crystal  space group  case  functional  remark  ionization energy [eV]  lab value
K2CdSnS4  C2  (100) surface, 14.2 Å film  r²SCAN+D3(BJ)  -  6.0  -
Rb2ReI6 (rubidium rhenium iodide)  Fm-3m  (111) face, film thickness 19.4 Å  DFT-HSE06  not the ground state  6.1  -
strontium metasilicate (SrSiO3)  Pna21  (010) face, film thickness 22.5 Å  DFT-HSE06  -  6.5  -
ordered In0.5Ga0.5P0.75As0.25  -  film, in (11-20) orientation,, ~10 Å thick, indexed on the ordered crystal's axes, outermost As replaced by N  HISS  -  5.8  -
FrLuSe2  -  (11-20) film, about 8 Å thick (on the ordered crystal's own axes), with Rb for the outermost Fr  BEEF-vdW  -  4.6  -
silver chloride (AgCl)  R3m  (11-20) face, film thickness 8.4 Å  HSE12  -  7.7  AgCl (Fm-3m): ionisation energy = 6 eV (photoemission threshold)
Li2SeI6  R-3  freestanding sheet, 2L  rVV10  -  6.4  -
Ca2CdI6 (calcium cadmium iodide)  C2/m  freestanding sheet, 1-layer  rVV10  -  6.6  -